Simulation summary

Compound	Space group	System	Functional	Result	observed
Bi2Cs	Fd-3m	Ge at the Bi position (Ge(Bi)), 1 out of 16	GGA-PBEsol	lattice parameter a 9.561 Å; average distance from the dopant site to its 6 nearest neighbors 3.251 Å; volume change per atom -1.790 %	-
ZrMoN2	P-6m2	-	r²SCAN	lattice parameter a 3.640 Å; c 4.466 Å	-
MoTiLi2O6	R3	Zn at the Li position (Zn(Li)) (6-fold site), doped with 25% zinc	GGA-PBE	lattice parameter a 5.121 Å; c 13.75 Å; average distance from the dopant site to its 6 nearest neighbors 2.147 Å; volume change per atom 0.511 %	-
Ga4Se3S	P3m1	As at the Se position (As(Se)) (site 2 of 3), 1 out of 12	PBE+D3(BJ)	lattice parameter a 3.759 Å; c 15.57 Å; average distance from the dopant site to its 3 nearest neighbors 2.413 Å; volume change per atom -0.981 %	-
In3PAsSb	Cm	-	GGA-PBEsol	lattice parameter a 14.45 Å; length of lattice vector b 4.354 Å; c 6.157 Å; mass density 5.420 g/cm³; mean nearest-neighbour distance 2.611 Å; lattice angle β of the conventional cell 115.2 deg	-
Ti3Zr2	Cm	-	GGA-PBEsol	lattice parameter a 10.97 Å; length of lattice vector b 3.045 Å; c 11.42 Å	-
CdCaF4	P4/mmm	Y at the Cd position (Y(Cd)), 1 out of 4	GGA-PBE	lattice parameter a 3.942 Å; c 5.552 Å; average distance from the dopant site to its 8 nearest neighbors 2.288 Å; volume change per atom 3.392 %	-
Al4BAs5	Cm	Ti at the Al position (Ti(Al)) (site 3 of 4), 1 out of 12	r²SCAN	lattice parameter a 6.769 Å; length of lattice vector b 3.908 Å; c 16.27 Å; average distance from the dopant site to its 4 nearest neighbors 2.480 Å; volume change per atom 0.822 %	-
W3MoSe8	P-6m2	P substituting for Se (site 2 of 4), 1 in 32	rVV10	lattice parameter a 3.356 Å; c 26.17 Å; average distance from the dopant site to its 3 nearest neighbors 2.432 Å; volume change per atom -0.471 %	-
Sc2O2S	P63/mmc	Ti at the Sc position (Ti(Sc)), doped with 25% titanium	GGA-PBEsol	lattice parameter a 3.483 Å; c 12.31 Å; average distance from the dopant site to its 4 nearest neighbors 2.062 Å; volume change per atom -2.633 %	-
CrNaSe2	R-3m	-	GGA-PBEsol	lattice parameter a 3.717 Å; c 20.21 Å; mass density 4.797 g/cm³; mean nearest-neighbour distance 2.636 Å; minimum interatomic distance 2.530 Å	a = 3.708 Å (α-NaFeO2 type, hexagonal axes)
MoSTe	P3m1	Sb substituting for Te (site 3 of 4), 1 in 12	PBE+D3(BJ)	lattice parameter a 3.312 Å; c 25.73 Å; average distance from the dopant site to its 3 nearest neighbors 2.796 Å; volume change per atom -0.254 %	-
SnPbCs2Br6	Fm-3m	-	r²SCAN	lattice parameter a 11.76 Å; mass density 4.370 g/cm³; mean nearest-neighbour distance 3.167 Å; average nearest-neighbor distance around Br (CN = 2) 2.941 Å	-
Cd2SSe	R3m	As at the Se position (As(Se)), +0.5% (0001) biaxial strain ({111} of the parent cubic lattice), 25% As-doped	GGA-PBEsol	lattice parameter a 4.233 Å; c 20.65 Å; average distance from the dopant site to its 4 nearest neighbors 2.581 Å; volume change per atom 0.334 %	-
Pb2SSe	R-3m	-	GGA-PBE	lattice parameter a 4.319 Å; c 21.16 Å; mass density 7.654 g/cm³; mean nearest-neighbour distance 3.036 Å; minimum interatomic distance 3.016 Å	-
SnGeCSi9	Cm	Co at the Si position (Co(Si)) (site 6 of 9), doped with 3.7% cobalt	GGA-PBEsol	lattice parameter a 16.50 Å; length of lattice vector b 3.811 Å; c 7.515 Å; average distance from the dopant site to its 4 nearest neighbors 2.157 Å; volume change per atom -1.170 %	-
SnMnO4	P2/m	-	GGA-PBEsol	lattice parameter a 4.577 Å; length of lattice vector b 3.051 Å; c 4.588 Å	-
Al3Ag2Ni	P4/mmm	-	GGA-PBE	lattice parameter a 2.954 Å; c 10.38 Å; mass density 6.515 g/cm³; mean nearest-neighbour distance 2.662 Å; minimum interatomic distance 2.507 Å	-
C	R-3m	-	rVV10	lattice parameter a 2.470 Å; c 20.61 Å; mass density 2.197 g/cm³; mean nearest-neighbour distance 1.426 Å; mean interlayer spacing ⟨d⟩ 3.436 Å	C (phase not stated): density = 3.5 g/cm³ (293 K, higher of two allotrope values)
In6Se5S	P1	-	r²SCAN+D3(BJ)	lattice parameter a 4.000 Å; length of lattice vector b 8.705 Å; c 10.57 Å	-
fcc La	Fm-3m	Cd substituting for La, 1 in 27	r²SCAN	lattice parameter a 5.243 Å; average distance from the dopant site to its 12 nearest neighbors 3.635 Å; volume change per atom -1.781 %	-
marcasite-type RuAs2	Pnnm	Mn substituting for Ru, 1 in 8	GGA-PBE	lattice parameter a 5.481 Å; length of lattice vector b 6.238 Å; c 2.991 Å; average distance from the dopant site to its 6 nearest neighbors 2.448 Å; volume change per atom -0.706 %	-
SiGe	Cm	Ga at the Si position (Ga(Si)) (site 2 of 6), 1 out of 18	DFT-LDA	lattice parameter a 14.52 Å; length of lattice vector b 3.882 Å; c 9.303 Å; average distance from the dopant site to its 4 nearest neighbors 2.390 Å; volume change per atom 0.357 %	-
SnHf2Se6	P-3m1	-	PBE+D3(BJ)	lattice parameter a 3.762 Å; c 18.27 Å	-